Simulation summary

## Sr<sub>3</sub>Pt<sub>2</sub>In<sub>3</sub> [C2/m]
r2SCAN results
plasma frequency: 3.87 eV
rms Fermi velocity: 6.23 ×10⁵ m/s
resistivity times mean free path: 21.0 ×10⁻¹⁶ Ω m²
lowest plasma frequency: 3.15 eV
highest plasma frequency: 4.45 eV
resistivity times mean free path along best axis: 15.6 ×10⁻¹⁶ Ω m²

## Ni<sub>4</sub>BP [C2/c]
r2SCAN results
plasma frequency: 4.06 eV
rms Fermi velocity: 3.56 ×10⁵ m/s
resistivity times mean free path: 11.1 ×10⁻¹⁶ Ω m²
lowest plasma frequency: 3.73 eV
highest plasma frequency: 4.57 eV
resistivity times mean free path along best axis: 8.30 ×10⁻¹⁶ Ω m²

## SrPtGa [P63/mmc]
r2SCAN results
plasma frequency: 5.42 eV
rms Fermi velocity: 6.97 ×10⁵ m/s
resistivity times mean free path: 12.9 ×10⁻¹⁶ Ω m²
lowest plasma frequency: 3.87 eV
highest plasma frequency: 6.05 eV
resistivity times mean free path along best axis: 10.9 ×10⁻¹⁶ Ω m²

## La<sub>8</sub>RuAg<sub>2</sub>N [P-1]
r2SCAN results
plasma frequency: 1.89 eV
rms Fermi velocity: 2.08 ×10⁵ m/s
resistivity times mean free path: 30.6 ×10⁻¹⁶ Ω m²
lowest plasma frequency: 1.69 eV
highest plasma frequency: 2.09 eV
resistivity times mean free path along best axis: 25.9 ×10⁻¹⁶ Ω m²

## Sr3Pd2Ag2Ge4 [Immm]
r2SCAN results
plasma frequency: 3.81 eV
rms Fermi velocity: 5.09 ×10⁵ m/s
resistivity times mean free path: 18.4 ×10⁻¹⁶ Ω m²
lowest plasma frequency: 2.03 eV
highest plasma frequency: 4.47 eV
resistivity times mean free path along best axis: 13.6 ×10⁻¹⁶ Ω m²

## CaRh<sub>4</sub>In<sub>3</sub> [P4/mmm]
r2SCAN results
plasma frequency: 3.85 eV
rms Fermi velocity: 7.82 ×10⁵ m/s
resistivity times mean free path: 27.4 ×10⁻¹⁶ Ω m²
lowest plasma frequency: 3.51 eV
highest plasma frequency: 4.01 eV
resistivity times mean free path along best axis: 26.1 ×10⁻¹⁶ Ω m²

## Ca4Mg3In [R-3m]
r2SCAN results
plasma frequency: 4.60 eV
rms Fermi velocity: 5.72 ×10⁵ m/s
resistivity times mean free path: 14.5 ×10⁻¹⁶ Ω m²
lowest plasma frequency: 4.59 eV
highest plasma frequency: 4.61 eV
resistivity times mean free path along best axis: 14.2 ×10⁻¹⁶ Ω m²

## Mo<sub>5</sub>Cr [Cmmm]
r2SCAN results
plasma frequency: 5.30 eV
rms Fermi velocity: 6.04 ×10⁵ m/s
resistivity times mean free path: 11.6 ×10⁻¹⁶ Ω m²
lowest plasma frequency: 4.16 eV
highest plasma frequency: 5.84 eV
resistivity times mean free path along best axis: 9.36 ×10⁻¹⁶ Ω m²

## Y<sub>5</sub>CuPb<sub>3</sub> [P6<sub>3</sub>/mcm]
r2SCAN results
plasma frequency: 2.13 eV
rms Fermi velocity: 2.77 ×10⁵ m/s
resistivity times mean free path: 32.3 ×10⁻¹⁶ Ω m²
lowest plasma frequency: 1.52 eV
highest plasma frequency: 3.00 eV
resistivity times mean free path along best axis: 17.4 ×10⁻¹⁶ Ω m²

## Ba<sub>2</sub>Mn<sub>3</sub>Bi<sub>2</sub>O<sub>2</sub> [I4/mmm]
r2SCAN results
plasma frequency: 0.59 eV
rms Fermi velocity: 1.77 ×10⁵ m/s
resistivity times mean free path: 300 ×10⁻¹⁶ Ω m²
lowest plasma frequency: 0.23 eV
highest plasma frequency: 0.70 eV
resistivity times mean free path along best axis: 218 ×10⁻¹⁶ Ω m²

## MgRh<sub>2</sub>In [Fm-3m]
r2SCAN results
plasma frequency: 5.62 eV
rms Fermi velocity: 7.66 ×10⁵ m/s
resistivity times mean free path: 12.5 ×10⁻¹⁶ Ω m²

## Ba<sub>5</sub>InSi<sub>2</sub> [I4/mcm]
r2SCAN results
plasma frequency: 1.39 eV
rms Fermi velocity: 2.44 ×10⁵ m/s
resistivity times mean free path: 71.4 ×10⁻¹⁶ Ω m²
lowest plasma frequency: 0.92 eV
highest plasma frequency: 1.58 eV
resistivity times mean free path along best axis: 59.2 ×10⁻¹⁶ Ω m²

## Ba<sub>2</sub>Ag<sub>4</sub>GeSb<sub>3</sub> [P-4m2]
r²SCAN+rVV10 results
plasma frequency: 2.64 eV
rms Fermi velocity: 4.64 ×10⁵ m/s
resistivity times mean free path: 34.9 ×10⁻¹⁶ Ω m²
lowest plasma frequency: 2.14 eV
highest plasma frequency: 2.85 eV
resistivity times mean free path along best axis: 30.0 ×10⁻¹⁶ Ω m²

## Zr<sub>2</sub>ZnGa [P2<sub>1</sub>/m]
r2SCAN results
plasma frequency: 3.83 eV
rms Fermi velocity: 3.71 ×10⁵ m/s
resistivity times mean free path: 13.5 ×10⁻¹⁶ Ω m²
lowest plasma frequency: 3.04 eV
highest plasma frequency: 4.43 eV
resistivity times mean free path along best axis: 10.6 ×10⁻¹⁶ Ω m²

## Y<sub>4</sub>Sc<sub>3</sub>Rh<sub>2</sub> [C2/m]
r2SCAN results
plasma frequency: 2.21 eV
rms Fermi velocity: 2.41 ×10⁵ m/s
resistivity times mean free path: 25.8 ×10⁻¹⁶ Ω m²
lowest plasma frequency: 1.67 eV
highest plasma frequency: 2.67 eV
resistivity times mean free path along best axis: 17.7 ×10⁻¹⁶ Ω m²

## Mn<sub>4</sub>Al<sub>11</sub> [P-1]
r2SCAN results
plasma frequency: 2.45 eV
rms Fermi velocity: 3.28 ×10⁵ m/s
resistivity times mean free path: 29.4 ×10⁻¹⁶ Ω m²
lowest plasma frequency: 1.88 eV
highest plasma frequency: 2.91 eV
resistivity times mean free path along best axis: 23.3 ×10⁻¹⁶ Ω m²

## YFeB<sub>4</sub> [Pbam]
r2SCAN results
plasma frequency: 2.09 eV
rms Fermi velocity: 2.75 ×10⁵ m/s
resistivity times mean free path: 34.4 ×10⁻¹⁶ Ω m²
lowest plasma frequency: 1.71 eV
highest plasma frequency: 2.47 eV
resistivity times mean free path along best axis: 26.7 ×10⁻¹⁶ Ω m²

## YMgNi<sub>4</sub>Sn<sub>2</sub> [R-3m]
r2SCAN results
plasma frequency: 5.06 eV
rms Fermi velocity: 5.03 ×10⁵ m/s
resistivity times mean free path: 10.3 ×10⁻¹⁶ Ω m²
lowest plasma frequency: 4.30 eV
highest plasma frequency: 5.39 eV
resistivity times mean free path along best axis: 9.04 ×10⁻¹⁶ Ω m²

## FrCuNiF<sub>6</sub> [Imma]
r²SCAN+U results
plasma frequency: 0.35 eV
rms Fermi velocity: 1.04 ×10⁵ m/s
resistivity times mean free path: 464 ×10⁻¹⁶ Ω m²
lowest plasma frequency: 0.22 eV
highest plasma frequency: 0.41 eV
resistivity times mean free path along best axis: 334 ×10⁻¹⁶ Ω m²

## LaPt<sub>2</sub>Ga<sub>2</sub> [P4/nmm]
r2SCAN results
plasma frequency: 4.45 eV
rms Fermi velocity: 4.70 ×10⁵ m/s
resistivity times mean free path: 12.5 ×10⁻¹⁶ Ω m²
lowest plasma frequency: 2.52 eV
highest plasma frequency: 5.15 eV
resistivity times mean free path along best axis: 9.41 ×10⁻¹⁶ Ω m²

## Mn<sub>2</sub>VAl [Fm-3m]
r2SCAN results
plasma frequency: 4.26 eV
rms Fermi velocity: 4.75 ×10⁵ m/s
resistivity times mean free path: 14.2 ×10⁻¹⁶ Ω m²
spin polarisation of current: 77 %

## MgRh<sub>4</sub>Se<sub>8</sub> [F-43m]
r2SCAN results
plasma frequency: 1.60 eV
rms Fermi velocity: 1.43 ×10⁵ m/s
resistivity times mean free path: 29.1 ×10⁻¹⁶ Ω m²

## Sc<sub>2</sub>ZnAl<sub>3</sub> [Fmmm]
r2SCAN results
plasma frequency: 4.11 eV
rms Fermi velocity: 5.23 ×10⁵ m/s
resistivity times mean free path: 16.5 ×10⁻¹⁶ Ω m²
lowest plasma frequency: 4.00 eV
highest plasma frequency: 4.28 eV
resistivity times mean free path along best axis: 15.7 ×10⁻¹⁶ Ω m²

## PaRuAsH [P4/nmm]
r2SCAN results
plasma frequency: 3.33 eV
rms Fermi velocity: 3.13 ×10⁵ m/s
resistivity times mean free path: 14.9 ×10⁻¹⁶ Ω m²
lowest plasma frequency: 2.85 eV
highest plasma frequency: 3.54 eV
resistivity times mean free path along best axis: 13.2 ×10⁻¹⁶ Ω m²

## ordered ScHf<sub>0.5</sub>Ti<sub>0.5</sub>As<sub>2</sub> [P2/m]
r2SCAN results
plasma frequency: 2.41 eV
rms Fermi velocity: 3.61 ×10⁵ m/s
resistivity times mean free path: 34.6 ×10⁻¹⁶ Ω m²
lowest plasma frequency: 1.51 eV
highest plasma frequency: 3.10 eV
resistivity times mean free path along best axis: 22.0 ×10⁻¹⁶ Ω m²

## FePd<sub>6</sub>Au<sub>5</sub> [Cmmm]
r2SCAN results
plasma frequency: 4.84 eV
rms Fermi velocity: 5.90 ×10⁵ m/s
resistivity times mean free path: 15.0 ×10⁻¹⁶ Ω m²
lowest plasma frequency: 4.53 eV
highest plasma frequency: 5.01 eV
resistivity times mean free path along best axis: 13.4 ×10⁻¹⁶ Ω m²

## LaRuIn [C2/m]
r2SCAN results
plasma frequency: 2.88 eV
rms Fermi velocity: 3.79 ×10⁵ m/s
resistivity times mean free path: 23.7 ×10⁻¹⁶ Ω m²
lowest plasma frequency: 2.63 eV
highest plasma frequency: 3.16 eV
resistivity times mean free path along best axis: 19.5 ×10⁻¹⁶ Ω m²

## Sr3Mg3Al8 [Immm]
r2SCAN results
plasma frequency: 3.37 eV
rms Fermi velocity: 6.02 ×10⁵ m/s
resistivity times mean free path: 28.9 ×10⁻¹⁶ Ω m²
lowest plasma frequency: 2.49 eV
highest plasma frequency: 3.91 eV
resistivity times mean free path along best axis: 23.4 ×10⁻¹⁶ Ω m²

## Fe<sub>5</sub>Ni<sub>4</sub>Cu [P-1]
r2SCAN results
plasma frequency: 5.78 eV
rms Fermi velocity: 4.85 ×10⁵ m/s
resistivity times mean free path: 11.2 ×10⁻¹⁶ Ω m²
lowest plasma frequency: 5.57 eV
highest plasma frequency: 5.93 eV
resistivity times mean free path along best axis: 10.5 ×10⁻¹⁶ Ω m²

## Y<sub>4</sub>PSe<sub>3</sub> [Cmmm]
r2SCAN results
plasma frequency: 3.84 eV
rms Fermi velocity: 6.03 ×10⁵ m/s
resistivity times mean free path: 21.4 ×10⁻¹⁶ Ω m²
lowest plasma frequency: 3.49 eV
highest plasma frequency: 4.02 eV
resistivity times mean free path along best axis: 19.7 ×10⁻¹⁶ Ω m²

## LaRuSn [C2/m]
r2SCAN results
plasma frequency: 2.38 eV
rms Fermi velocity: 3.67 ×10⁵ m/s
resistivity times mean free path: 34.0 ×10⁻¹⁶ Ω m²
lowest plasma frequency: 2.03 eV
highest plasma frequency: 2.87 eV
resistivity times mean free path along best axis: 23.9 ×10⁻¹⁶ Ω m²

## Sr<sub>2</sub>Ni<sub>2</sub>ZrS<sub>5</sub> [C2/m]
r2SCAN results
plasma frequency: 1.37 eV
rms Fermi velocity: 1.99 ×10⁵ m/s
resistivity times mean free path: 58.5 ×10⁻¹⁶ Ω m²
lowest plasma frequency: 0.39 eV
highest plasma frequency: 2.15 eV
resistivity times mean free path along best axis: 26.5 ×10⁻¹⁶ Ω m²